NbAl3 (I4/mmm), D022 structure, in tension along [111], other stresses relaxed / r²SCAN (remark: this method missed its lab check; in r2SCAN an instability sets in before the peak) / ideal tensile strength (first maximum of the true stress): 23.6 GPa / σ_ideal/E: 0.086
product complex of the gas-phase silylation Mo(CH2CHCH2)Cp(CO)2 + SiHCl3 → Mo(SiCl3)Cp(CO)2 + CH3CHCH2, singlet / ωB97X-D3(BJ) / d(H–C) for the bond formed by the reaction: 1.10 Å / MBO of the H–C bond that forms in the reaction: 0.96
amorphous In-Ga-Zn oxide (In:Ga:Zn = 3:2:1), O atom (of a hydroxyl; neighbours Zn at 1.93 Å (which has 4 O), Zn at 1.94 Å (4 O); H at 0.983 Å; 0.98 Å from the defect) at interstitial H (charge +1; as a hydroxyl; nearest metals Zn at 2.4 Å, Ga at 2.5 Å, Zn at 2.5 Å, In at 2.9 Å and In at 3.1 Å) / r²SCAN (remark: not checked against measurements; a learned potential made the glass; without the cell's charged background, about 0.2 eV higher per unit of positive charge; with the core hole its sign may differ) / O 1s binding energy shift without final-state effects, relative to the O average in the defect-free film: 0.04 eV / initial-state chemical shift of the O 1s XPS binding energy from the same atom's defect-free value: 0.47 eV
alpha-Al2O3 (R-3c), C–C complex (C_{O}–C_{O}), charge -1, spin 1/2, about C1 symmetry, nucleus: Al with 5 O at 1.81 to 2.12 Å and 1 C at 1.99 Å, 1.99 Å from the atom with the most spin / DD-PBE0 on HSE06 geometries / ²⁷Al quadrupolar coupling constant: -12.6 MHz / integrated spin magnetization in the atom's Voronoi volume: 0.012 electrons
reaction Co(tmeda)Cl2* → Co(tmeda)Cl* + Cl* on Si-terminated CoSi2(111) precovered with 2.7 N(CH3)2 per nm², 1.49 nm² cell, tmeda: tetramethylethylenediamine / harmonic transition-state theory on RPBE//rev-vdW-DF2 (remark: a bond is so stretched that an adsorbate may be little more than its pieces; includes a transfer of charge that depends on the cell, and is probably overstated; only an estimate, as no saddle converged; may be too fast, as any rise to the separated fragments isn't counted; the reactant is unbound in this method, so this means little) / log₁₀ of the forward rate constant kf (s⁻¹) at 200 °C: 10.8 / log₁₀ of the forward rate constant kf (s⁻¹) at 300 °C: 11.0 / log₁₀ of the forward rate constant kf (s⁻¹) at 400 °C: 11.1
bilayer of GaSe-type GaInS2 (S-Ga-In-S from the bottom) in AbbA CbbC stacking, sites lettered from the bottom, anions in capitals / HSE06-D3(BJ) on r²SCAN+rVV10 geometries (remark: not checked against measurements; sensitive to the layer spacing, which this method didn't relax) / relative stacking energy (reference: AbbA BaaB): -1.72 meV per unit cell
Pca21-phase Hf0.5Zr0.5O2 doped with 6.25% Gd and 3.12% Ge (cation-site basis) and containing 1.56% compensating O vacancies (O-site basis), stress-free, one quasi-random Zr15Hf14Gd2GeO63 cell / r²SCAN+rVV10 / mean atomic charge of O from Bader analysis: -1.36 e
Ta2AlC (P63/mmc), B bound to the Al vacancy, B next to 4 Al and 6 Ta, including the vacancy's formation, B taken from α-rhombohedral B, removed Al referred to the pure element / PBEsol on rescaled r²SCAN geometries (remark: not checked against measurements) / dissolution energy neglecting zero-point vibrations: 2.55 eV
interstitial O in amorphous In-Ga-Zn oxide (In:Ga:Zn = 4:1:1), Fermi level at the conduction band minimum, against ½O2 / HSE06 (relaxed in HSE06) (remark: a learned potential made the glass; not checked against measurements, and a related check on crystals missed) / site-to-site standard deviation of the formation energy in charge state -1: 0.23 eV / site-to-site standard deviation of the formation energy in charge state -2: 0.32 eV
amorphous In-Ga-Zn oxide (In:Ga:Zn = 2:1:3), In atom (bonded to 5 O; 3.44 Å from the defect) at interstitial H (charge -1; as H on metal; nearest metals Ga at 1.6 Å, Zn at 1.9 Å, Zn at 3.1 Å, In at 3.2 Å and In at 3.3 Å) / r²SCAN (remark: not checked against measurements; a learned potential made the glass; usually not the lowest form at this charge; includes a lasting rearrangement of the glass; without the cell's charged background, about 0.2 eV higher per unit of positive charge; with the core hole its sign may differ) / In 1s binding energy shift without final-state effects, relative to the In average in the defect-free film: -0.20 eV / initial-state chemical shift of the In 1s XPS binding energy from the same atom's defect-free value: -0.10 eV
H3PO4-promoted hydrolytic Ge-H bond rupture in the Ge(GeH3)3-H germanium cluster in water, 3 further explicit waters, etchant at 1 mol/L, direct path with no adduct / ωB97M-V/SMD//B3LYP-D4 (remark: this method missed its lab check; ωB97M-V's barriers for Ge and SiGe are far above those from measured etch rates) / ΔE‡_elec(gas) contribution to ΔG‡ (25 °C): 107.3 kJ/mol / solvation contribution to the Gibbs free energy of activation (implicit solvent, 25 °C): -6.2 kJ/mol / zero-point component ΔE_ZPE of the Gibbs activation energy at 25 °C: -2.1 kJ/mol / thermal enthalpy contribution to the Gibbs free energy of activation at 25 °C: 0.8 kJ/mol / −TΔS contribution to ΔG‡ at 25 °C: 57.0 kJ/mol
the reaction CH3CHCH2* → CH2CHCH2* + H* on Rh(100) / optB88-vdW//rev-vdW-DF2 (remark: the same calculation in rev-vdW-DF2 missed its lab check) / forward activation barrier from the adsorbed reactant: 0.30 eV / energy of the activated complex relative to the reactant in the gas phase: -1.11 eV
cleavage by aqueous HF2⁻ of the P–O bond in the PSG cluster model PO(OH)2-OPO(OH)2, 3 further explicit waters, etchant at 1 mol/L, associative path / ωB97M-V/SMD//B3LYP-D4 (remark: this method missed its lab check) / ΔE‡_elec(gas) contribution to ΔG‡ (25 °C): 92.1 kJ/mol / solvation contribution to the Gibbs free energy of activation (implicit solvent, 25 °C): -8.9 kJ/mol / zero-point component ΔE_ZPE of the Gibbs activation energy at 25 °C: 2.7 kJ/mol / thermal enthalpy contribution to the Gibbs free energy of activation at 25 °C: -1.9 kJ/mol / −TΔS contribution to ΔG‡ at 25 °C: 4.4 kJ/mol
InGaZnO4, O primary knock-on atom (PKA), layered, Ga/Zn-ordered structure, axes b < a < c, bonded to 2 Ga and 2 Zn, 182-atom cell at 0 K, kicked about 3° off the line of one of its bonds, away from that neighbour, 62° from pointing at a bonded neighbour, 102° from the c axis, on a line that passes 1.0 Å from the O atom 4.2 Å ahead, one trajectory after a recoil of 15.7 eV / HSE06 on r²SCAN geometries (remark: not checked against measurements) / total formation energy of the relaxed residual defects: 6.14 eV
CH3CH(CH3)OH* dissociation to CH3C(CH3)OH* + H* on CO/Ir(111) with 7.8 CO species/nm², 1.03 nm² cell / harmonic transition-state theory on r²SCAN+rVV10//rev-vdW-DF2 (remark: the same calculation in rev-vdW-DF2 missed its lab check on clean surfaces' barriers; the layer rearranges into a higher form than its reference, and a lower one may exist; the barrier may be too high, as the path starts above the reactants' lowest state; the barrier may be too low, as DFT didn't follow the whole path; may be too fast, as any rise to the separated fragments isn't counted) / log₁₀ of the forward rate constant kf (s⁻¹) at 200 °C: 6.6 / log₁₀ of the forward rate constant kf (s⁻¹) at 300 °C: 7.8 / log₁₀ of the forward rate constant kf (s⁻¹) at 400 °C: 8.6
amorphous mixed oxide of indium, gallium and zinc in the atomic proportions 5:1:6, O atom (neighbours Zn at 1.92 Å (which has 3 O), Zn at 1.94 Å (4 O), Zn at 2.00 Å (4 O), In at 2.10 Å (5 O); 3.43 Å from the defect) at interstitial H (charge -1; as H on metal; nearest metals Zn at 1.6 Å, Zn at 1.9 Å, In at 2.0 Å, Zn at 2.2 Å and In at 3.4 Å) / LAK on r²SCAN geometries (remark: such values missed their lab check; a learned potential made the glass; usually not the lowest form at this charge) / C_Q(¹⁷O): -2.27 MHz / quadrupole asymmetry parameter η: 0.81
α-cristobalite SiO2(101) slab bearing 4.9 single silanols (≡Si-OH) per square nanometer of surface, band of the bend of OH bonded to Si (mixed with the Si-O stretch of OH bonded to Si; motion of the slab's own bonds; the 3rd highest in wavenumber of 3 such; one mode per cell) at the reacting site before the step B-O-H* + HfCl4 → B-O-HfCl3* + HCl (earlier: BCl3 binds at O-H and loses Cl as HCl, then H2O replaces the grafted group's Cl with OH, releasing HCl (twice)), 1.6 nm² cell / rev-vdW-DF2 (remark: not checked against measurements) / infrared intensity per cell for polarization perpendicular to the surface: 22 km/mol
hydroxylated hexagonal La2O3(0001), with 10.0 OH per nm², surface O atom (bonded to 3 La, and to Ta of the adsorbate; 0.2 Å below the adsorbate-free surface's top heavy atom) beside the adsorbed product of the step O-H* + O-Ta(NMe2)4* → (O)2Ta(NMe2)3* + HNMe2 (earlier: Ta(NMe2)5 binds at O-H and loses NMe2 as HNMe2), coverage 0.83 per nm² / HSE06 ΔSCF on r²SCAN+rVV10 geometries (remark: its lab check passed, but had no case like this; one of several forms of this termination; the surface is metastable, as it has a lower form; the substrate's O line converged slowly; the product may have lower forms; a little less sure, as it converged slowly) / ΔBE(O 1s) vs. the substrate peak: 0.51 eV
gaseous Hf(NMe2)3(OSiH3), name: tris(dimethylamido)(siloxo)hafnium / binary-encounter-Bethe (BEB) theory on G0W0 levels//ωB97X-D3(BJ) (remark: not checked against measurements) / maximum total electron-impact ionization cross section: 36.9 Å² / electron energy at the ionization cross section maximum: 73 eV
the reaction Al(CH3)3* → Al(CH3)2* + CH3* on Al-terminated RuAl(100) precovered with 1.9 tmm per nm², 1.07 nm² cell, tmm: trimethylenemethane / harmonic transition-state theory on rev-vdW-DF2 (remark: this method missed its lab check on clean surfaces' barriers) / base-10 logarithm of the per-site reverse rate constant in s⁻¹ at 300 °C and unit coverages: 5.3
hexagonal GaN, Fe–N complex (Fe_{Ga}–N_{i}), charge 0, spin 2, about Cs symmetry, nucleus: Ga with 4 N at 1.94 to 1.96 Å, 3.16 Å from the atom with the most spin, mean of 2 alike / DD-PBE0 on HSE06 geometries / CQ(⁶⁹Ga): -4.80 MHz / integrated spin magnetization in the atom's Voronoi volume: 0.010 electrons
the aqueous cleavage of the Si-N bond of SiF3-N(CH3)2 (a cluster model of SiCN) by HF, 3 further explicit waters, etchant at 1 mol/L, associative path / PBE0-D3(BJ)/SMD//B3LYP-D4 (remark: this method missed its lab check) / Gibbs free energy change from the separated reactants to the product complex at 25 °C: -111.8 kJ/mol
Ir_1 on Al(110) / transition-state theory on PBEsol (remark: the same calculation in r2SCAN+rVV10 missed its lab check on barriers; the adatom is metastable, as it's lower once it enters or rearranges the surface; the prefactor is assumed, and may be tenfold off) / surface exchange rate per path for the adatom at 25 °C: 420000 s⁻¹ / surface exchange rate per path for the adatom at 100 °C: 1.5e+07 s⁻¹ / surface exchange rate per path for the adatom at 250 °C: 9e+08 s⁻¹ / surface exchange rate per path for the adatom at 400 °C: 9.4e+09 s⁻¹
C_O with added H near the a-Al2O3/a-In3GaZn2O8 interface, 5.3 Å into the amorphous In3GaZn2O8 from interface 1 / r²SCAN (remark: one site in one model; one charge is only metastable; the passivant doesn't stay bonded at the defect; includes a wider rearrangement of the stack; an unsure charge correction; its depth differs with its charge; the same calculation in HSE06 missed its lab check) / defect level (+5/+4) above EV of a-In3GaZn2O8: 5.95 eV